W4Nb (C2/m), (100) surface plane, t_film = 13.0 Å by HSE03 => density of electronic states g(E) within roughly 0.2 eV on either side of the Fermi level 0.487 states/eV per atom
Ge2C (I41/amd), (110) surface plane, t_film = 3.7 Å by PBEsol => density of electronic states g(E) within roughly 0.2 eV on either side of the Fermi level 0.602 states/eV per atom
TmZnSn2 (P4/nmm) by r2SCAN => density of electronic states g(E) within roughly 0.2 eV on either side of the Fermi level 1.055 states/eV per atom, spin polarization P close to the Fermi level -57.48 %, largest on-site spin moment 1.483 μB
Heusler Ni2MgSb, (110) surface plane, t_film = 8.6 Å by r2SCAN (remark: doubtful) => density of electronic states g(E) within roughly 0.2 eV on either side of the Fermi level 0.495 states/eV per atom
Mo2Ti2NbS10 (Cm), free-standing 2D crystal, thickness 1 layer by rVV10 => density of electronic states g(E) within roughly 0.2 eV on either side of the Fermi level 0.575 states/eV per atom
YSc2Ni3 (P4/mmm), (110) surface, 6.8 Å film by PBEsol (remark: doubtful) => density of electronic states g(E) within roughly 0.2 eV on either side of the Fermi level 0.747 states/eV per atom
InBaAs (Pnma), (100) surface plane, t_film = 7.8 Å by HSE06 (remark: doubtful) => density of electronic states g(E) within roughly 0.2 eV on either side of the Fermi level 0.314 states/eV per atom
Al3Pt2Rh (P4/mmm), (110) surface plane, t_film = 6.2 Å by r2SCAN => density of electronic states g(E) within roughly 0.2 eV on either side of the Fermi level 0.443 states/eV per atom
Ti2ScN3 (Immm), (010) surface plane, t_film = 4.3 Å by PBEsol => density of electronic states g(E) within roughly 0.2 eV on either side of the Fermi level 0.473 states/eV per atom
Ta4Rh5, (100) film, about 8 Å thick ({110} on the underlying cubic axes) by r2SCAN => density of electronic states g(E) within roughly 0.2 eV on either side of the Fermi level 0.812 states/eV per atom
Ga2ZnBa8 (C2/m), (010) surface plane, t_film = 8.6 Å by HSE06 => density of electronic states g(E) within roughly 0.2 eV on either side of the Fermi level 1.064 states/eV per atom
Sc2Pt2Ga3Al (Cm) by r2SCAN => density of electronic states g(E) within roughly 0.2 eV on either side of the Fermi level 0.351 states/eV per atom
Zn4Cu2Y3 (C2/m), (110) surface plane, t_film = 7.9 Å by PBEsol => density of electronic states g(E) within roughly 0.2 eV on either side of the Fermi level 0.878 states/eV per atom
B11 AuTi, (100) surface plane, t_film = 9.9 Å by r²SCAN+SOC => density of electronic states g(E) within roughly 0.2 eV on either side of the Fermi level 0.765 states/eV per atom
IrVNbTi (F-43m), (110) surface plane, t_film = 10.9 Å by r2SCAN => density of electronic states g(E) within roughly 0.2 eV on either side of the Fermi level 0.860 states/eV per atom
Rh3MnSc2 (P-3m1) by AM05 => density of electronic states g(E) within roughly 0.2 eV on either side of the Fermi level 0.292 states/eV per atom, spin polarization P close to the Fermi level 22.26 %, largest on-site spin moment 3.835 μB